DFT results

Task: estimate the PBE0-D3(BJ) on r²SCAN+rVV10 geometries result for one Kr atom in methylated silica glass (SiCOH) with three Si atoms per methyl group (simulation cell Si30C10O55H30) (diffusion bottleneck in one simulation cell, ring of 11 Si + 11 O, center 1.21 Å from the nearest unperturbed host atom, closest contact d(Kr–H) = 2.64 Å) (remark: not checked against measurements; the glass is a bond-switching model).
Answer: barrier to permeation (highest point of the easiest path through the glass, relative to the free gas) 0.78 eV and barrier to diffusion (highest point of the easiest path through the glass, relative to the lowest site) 1.03 eV

Q: What does r²SCAN ΔSCF on r²SCAN+rVV10 geometries give for an N atom (bonded to 2 C and Sn; one of 2 alike) of intact adsorbed Sn(NMe2)4 on Mo(110) surface with a 1/2 ML (2×1) oxygen overlayer in threefold sites (areal coverage of 0.89 per square nanometer) (remark: not checked against measurements)?
A: The initial-state part of the N 1s shift (relative to N bonded to 2 C and Sn in gaseous Sn(NMe2)4, after adding the adsorbate-free surface's work function) is 1.01 eV.

Q: What does r²SCAN+rVV10 give for the reaction O-H* + Al(iBu)3 → O-Al(iBu)2* + isobutane (Al(iBu)3 = triisobutylaluminium) on methyl-terminated amorphous SiO2 with residual OH (2.8 Si-CH3 and 1.4 OH per nm²), a model of SiOCH (slab cell with a surface area of 1.45 nm²) (remark: one patch of a glass that a learned potential made; the slab may have a lower form)?
A: The length of the new Al-O bond in the product is 1.71 Å.

Task: estimate the r2SCAN result for an added Cu atom in a-Si2N2O (charge q = -1, E_F − E_VBM = E_g/2, mean of the per-cell minimum-energy sites) (remark: not checked against measurements; a learned potential made the glass; the guest binds to a flaw of the glass in some cells).
Answer: solution energy (against bulk Cu) 1.81 eV and solution energy (against a free Cu atom) -2.09 eV

Task: estimate the r²SCAN+rVV10 result for the reaction RuO4 → RuO4* (in which the surface's Si-N bond parts) on amorphous Si3N4 with 4.3 NH2 and 4.3 NH per nm² (1.16 nm² cell) (remark: not checked against measurements; its edge-sharing tetrahedra may be unusually reactive; its electronic state is in doubt; one patch of a glass that a learned potential made; the slab has a lower form).
Answer: reaction energy (from the separated reactants to the adsorbed products, with the surface annealed) -1.44 eV

Task: estimate the HISS result for a v_{C} center in carbon (C) in Fd-3m (total spin moment of 2 μB in the 0 charge state and 3 μB in the -1 charge state, with a metastable structure in the 0 charge state) (remark: such values missed their lab check).
Answer: vertical emission energy if radiative (electron capture at charge 0) 3.40 eV, vertical photoionization energy (electron release from charge -1) 3.63 eV, vertical emission energy if radiative (hole capture at charge -1) 2.39 eV and vertical photoionization energy (hole release from charge 0) 2.62 eV

Task: estimate the RPBE on rescaled r²SCAN geometries result for a freestanding (110) thin film (t = 0.45 nm) of titanium mononitride (TiN) in Fm-3m (d = 3 ML, current parallel to [1-10], T = 300 K) (remark: not checked against measurements).
Answer: ballistic conductance per width (Fermi level shifted by -0.2 eV) 4.86 G₀/nm, ballistic conductance per width (Fermi level shifted by -0.1 eV) 5.15 G₀/nm, ballistic conductance per width (Fermi level shifted by +0.1 eV) 6.28 G₀/nm and ballistic conductance per width (Fermi level shifted by +0.2 eV) 6.91 G₀/nm

Q: What does r²SCAN+rVV10//rev-vdW-DF2 give for the reaction Rh(C2H4)2Cp(g) + 1/4 CH3OH(g) → Rh(s) + 2 C2H4(g) + 5/2 C2H2(g) + 1/4 CO(g) + 1/2 H2(g) (remark: this method missed its lab check, putting depositions too far uphill)?
A: The electronic reaction energy is 6.44 eV, the reaction free energy with each gas at 1 bar (200 °C) is 2.98 eV, the reaction free energy with each gas at 1 bar (300 °C) is 2.35 eV and the reaction free energy with each gas at 1 bar (400 °C) is 1.72 eV.

Q: What does r²SCAN+rVV10//rev-vdW-DF2 give for CH2C(CH2)NH2 on Ni-terminated δ-Ni2Si(100), axes b < a < c (remark: the same calculation in rev-vdW-DF2 missed its lab check)?
A: The formation energy (against CH4(g), NH3(g) and H2(g)) is 2.09 eV.

Q: What does PW6B95-D3(BJ)//ωB97X-D3(BJ) give for the gas-phase oxidative addition Ru(cod)(CO)2 + SiH4 → RuH(SiH3)(cod)(CO)2 (cod: 1,5-cyclooctadiene) (remark: the same calculation in ωB97M-V missed its lab check on transition metals' reaction enthalpies; the path may end in a higher isomer of the product)?
A: The reaction enthalpy at 298 K is -111.9 kJ/mol.

Task: estimate the r2SCAN result for an H atom (neighbours Ga at 1.58 Å (which has 3 O); nearest O at 2.45 and 2.64 Å) at an O vacancy holding one H (charge 0; as H on metal; the missing O was bonded to 2 Ga and 1 Zn; nearest metals Ga at 1.6 Å, Zn at 2.1 Å, Ga at 2.3 Å, Ga at 3.1 Å and Zn at 3.1 Å) in amorphous In-Ga-Zn oxide (In:Ga:Zn = 1:2:1) (remark: a learned potential made the glass; this form is never the stable one in HSE06).
Answer: net s spin on the atom (in its PAW sphere) 0.010 electrons

Task: estimate the r²SCAN+rVV10 result for perovskite-structured CaTiO3 (film orientation: (001), biaxial strain: +1%, SG: P1, axes: pseudocubic, a ≤ b) (remark: not checked against measurements; functionals disagree on how polar it is; the cell is polar, so this may be a frozen ferroelectric's response).
Answer: ionic polarization from formal charges 11.0 μC/cm²

Q: What does LAK on r²SCAN geometries give for an O atom (of a hydroxyl; neighbours Zn at 1.98 Å (which has 4 O), Zn at 2.00 Å (4 O), Zn at 2.13 Å (4 O); H at 0.968 Å; 0.97 Å from the defect) at interstitial H (charge +1; as a hydroxyl; nearest metals Zn at 2.5 Å, Zn at 2.5 Å, Zn at 2.6 Å, Zn at 2.7 Å and Zn at 2.8 Å) in amorphous In-Zn oxide (In:Zn = 1:5) (remark: such values missed their lab check; a learned potential made the glass; includes a lasting rearrangement of the glass)?
A: The quadrupole coupling C_Q of ¹⁷O is -7.18 MHz and the field-gradient asymmetry η is 0.11.

Q: What does r²SCAN+rVV10 with HSE06 band edges give for interstitial Na in AlSb in F-43m (with the pure elements as reservoirs) (remark: a lower state may be missing; not checked against measurements)?
A: The formation energy with Fermi level in mid gap is 0.20 eV and the most stable charge with Fermi level in mid gap is 1 e.

Q: What does r²SCAN+rVV10 give for a freestanding HfO2 membrane with (110) faces and 8 cation layers, derived from the polar oIII polymorph (Pca2_1) (1 × 2 surface unit cell, both faces bare, polar direction [001]) (remark: not checked against measurements)?
A: The polar displacement in the film's middle as a share of the bulk's (along the bulk's direction) is 96 %, the polar displacement of the cations relative to the anions in the film's middle (in-plane magnitude) is 0.277 Å and the polar displacement of the cations relative to the anions in the film's middle (out-of-plane magnitude) is 0.000 Å.

Q: What does ωB97M-V//ωB97X-D3(BJ) give for the gas-phase dissociation AlH3(OH2) → AlH3 + H2O (remark: not checked against measurements)?
A: The bond dissociation energy at 0 K is 0.75 eV.

Task: estimate the a collision-limit estimate on CCSD(T)//PBE0-D3(BJ) result for the gas-phase reaction AlF3(NH3) → AlF3 + NH3 (remark: not checked against measurements).
Answer: log10 of an upper bound on the high-pressure rate constant in s⁻¹ (200 °C) -0.9, log10 of an upper bound on the high-pressure rate constant in s⁻¹ (300 °C) 2.2 and log10 of an upper bound on the high-pressure rate constant in s⁻¹ (400 °C) 4.4

Q: What does r²SCAN with HSE06 band edges give for a Pd_{Ge} center in germanium (Ge) (remark: an unsure finite-size correction; spin-orbit coupling matters here, and is left out; less sure for a partly filled d or f shell; a charge may not be stable; this method missed its lab check)?
A: The transition level above valence band (-1/-2) is 0.76 eV and the transition level below conduction band (-1/-2) is 0.00 eV.

Task: estimate the r2SCAN result for a Ga atom (bonded to 4 O; to 5 O without the defect; 2.15 Å from the defect) at an O vacancy (charge +2; the missing O was bonded to 2 Ga and 1 Zn; nearest metals Ga at 2.1 Å, Zn at 2.2 Å, Ga at 2.6 Å, Zn at 3.0 Å and In at 3.2 Å) in amorphous InGaZnO4 (remark: such values missed their lab check; a learned potential made the glass).
Answer: quadrupole coupling C_Q of ⁷¹Ga -13.5 MHz and field-gradient asymmetry η 0.74

Task: estimate the r2SCAN result for interstitial hydrogen paired with off-centre substitutional sulfur on the aluminum site in aluminum (Al) in Fm-3m (108-site supercell, H–S distance 2.65 Å, 2 shared host neighbors, H coordinated by 4 Al and S by 3 Al).
Answer: change in the relaxation volume on pairing 0.2 Å³, largest displacement of a host atom 0.19 Å, Bader charge of H -1.12 e, shortest H-Al distance 1.83 Å, Bader charge of S -1.74 e and shortest S-Al distance 2.39 Å

Task: estimate the r²SCAN ΔSCF on HSE06 geometries result for a C atom (bonded to 3 Si at 1.86 to 1.88 Å and 1 Al at 2.12 Å; 2.9 Å from the defect's centre; 0.8 Å into the 4H-SiC from the interface at the C face (000-1) of 4H-SiC) at a C dangling bond (backed by three Si) (charge -1; 0.9 Å into the 4H-SiC from the interface at the C face (000-1) of 4H-SiC) in a stack of heterostructure of Al2O3 on 4H-SiC with (0001) substrate orientation (remark: atoms' shifts narrowly missed their lab check; one small model of the interface).
Answer: core-level C 1s binding-energy shift (relative to the same atom without the defect) -0.81 eV

Task: estimate the ωB97M-V//ωB97X-D3(BJ) result for the removal of one chlorine atom from an isolated LaCl2I molecule to leave LaClI (remark: not checked against measurements).
Answer: bond dissociation energy at 0 K 5.39 eV

Task: estimate the CCSD(T)//PBE0-D3(BJ) result for the gas-phase reaction SnCl4(OH2) → SnCl4 + H2O (remark: not checked against measurements).
Answer: bond dissociation enthalpy at 298 K 22.0 kJ/mol

Task: estimate the PBEsol + Kubo-Greenwood result for randomly located silicon vacancy defects (V_Si) in zirconium disilicide (ZrSi2) in Cmcm (11.8 defects per 100 lattice sites, i.e. 18% of the Si sublattice, static lattice, directionally averaged) (remark: not checked against measurements).
Answer: residual resistivity 208 μΩ cm and residual resistivity per defect concentration 18 μΩ cm per % of sites

Task: estimate the PBEsol result for brittle cleavage parallel to the (110) crystallographic plane of iron (Fe) in Im-3m (remark: this method missed its lab check; leaves out plastic flow and lattice trapping).
Answer: Griffith mode-I fracture toughness (lowest over the crack front's directions) 1.30 MPa m^0.5 and Griffith mode-I fracture toughness (highest over the crack front's directions) 1.38 MPa m^0.5

Q: What does LAK on r²SCAN geometries give for an O atom (bonded to 4 In; 3.59 Å from the defect) at an O vacancy (charge +2; the missing O was bonded to 3 In; nearest metals In at 2.3 Å, In at 2.3 Å, In at 2.5 Å, In at 3.1 Å and In at 3.2 Å) in amorphous oxide with a metal composition of In:Ga:Zn = 10:1:1 (remark: such values missed their lab check; a learned potential made the glass; the sign means little, as η is near 1)?
A: The quadrupole coupling C_Q of ¹⁷O is 1.34 MHz.

Task: estimate the r²SCAN ΔSCF result for an O atom (neighbours Zn at 2.02 Å (which has 4 O), Zn at 2.04 Å (4 O), In at 2.18 Å (5 O), In at 2.21 Å (6 O)) in amorphous In-Ga-Zn oxide (In:Ga:Zn = 5:1:3) (defect-free, quenched sample 3) (remark: not checked against measurements; a learned potential made the glass).
Answer: core-level O 1s binding-energy shift (relative to its element's mean in the defect-free film) 0.18 eV

Q: What does LDA give for 2L H-MoTe2 (parallel, AbA BcB) (under 0.5 GPa of vertical compressive stress, atomic planes lettered upward, capitals mark anions) (remark: not checked against measurements)?
A: The valence band maximum relative to the vacuum above is -5.020 eV and the conduction band minimum relative to the vacuum above is -4.127 eV.

Task: estimate the r²SCAN + transition-state theory with r²SCAN vibrations result for the Pt vacancy on Al/Pt-terminated fluorite PtAl2(110) (ideal cut) (remark: this method missed its lab check on pure metals' adatoms; a lower path may exist; may not be converged with the cell's size; this ideal face wouldn't be stable in equilibrium).
Answer: log10 of the defect's own diffusion coefficient in cm²/s at 300 °C (along [-110]) -15.7, log10 of the surface mass-transport diffusivity δD in cm³/s at 100 °C (along [-110], stoichiometric crystal) -43.2, log10 of the surface mass-transport diffusivity δD in cm³/s at 300 °C (along [-110], stoichiometric crystal) -31.1 and log10 of the surface mass-transport diffusivity δD in cm³/s at 400 °C (along [-110], stoichiometric crystal) -27.7

Q: What does r²SCAN+rVV10 give for Br2 adsorbed on hydroxylated anatase TiO2(001), with 4.7 terminal OH per nm² (coverage 0.78 per nm², intact) (remark: the real surface's reconstruction is left out)?
A: The shortest bond from adsorbate Br to surface O is 2.51 Å, the shortest hydrogen bond (O-H···Br, from the surface's H to the acceptor) is 2.51 Å and the largest change in Br-Br bond length on adsorption is 0.054 Å.

Q: What does RPBE//rev-vdW-DF2 give for the reaction CH3CHCHC* → CH2CHCHC* + H* on Al-terminated θ-CuAl2(001) (remark: not checked against measurements)?
A: The reaction energy (each species adsorbed separately) is 0.29 eV.

Task: estimate the r2SCAN result for Mo on Li's site in ferroelectric LiTaO3 in R3c.
Answer: distance from the Mo atom to its nearest neighbour, O (charge +5) 1.83 Å, displacement of the Mo atom from the lattice site (charge +5) 0.11 Å, distance from the Mo atom to its nearest neighbour, O (charge +4) 1.82 Å, displacement of the Mo atom from the lattice site (charge +4) 0.14 Å, distance from the Mo atom to its nearest neighbour, O (charge +3) 1.94 Å and displacement of the Mo atom from the lattice site (charge +3) 0.16 Å